Calculated properties

- Ru3Rh2NiAl6 [C2/m, No. 12], neutral Al on the Ru site (8-fold site), 24-atom cell, chemical potentials of the pure elements: PBE ΔE_f 1.49 eV
- Ti [Fm-3m], neutral N interstitial, 27-atom cell, from the pure elements: r²SCAN ΔE_f -4.34 eV
- Ga3AlN4 [P3m1, No. 156], neutral Al on the Ga site (site 3 of 3), 32-atom cell, chemical potentials of the pure elements: SCAN (remark: doubtful: it includes the strain energy of another functional's geometry) ΔE_f -2.30 eV
- Hf3ZrO8 [P-42m, No. 111], neutral vacancy on the Hf sublattice (site 2 of 2), 24-atom cell, chemical potentials of the pure elements: r²SCAN ΔE_f 17.07 eV